Simulation summary

At the TASK level, H interstitial near the interface of SiO$_{2}$ on the (0001) and (000-1) faces of 4H-SiC, model 3 (4.9 Å into the 4H-SiC from interface 1, the Si face, (0001), of 4H-SiC against SiO2, bonded to 1 C + 1 Si at charge +1, bonded to 3 Si at charge -1) (remark: one site in one model; shallow levels aren't counted) shows an equilibrium charge state for E$_{F}$ = E$_{VBM}$ of 4H-SiC of 1 e and a most stable charge state when E$_{F}$ lies at the CBM of 4H-SiC of -1 e.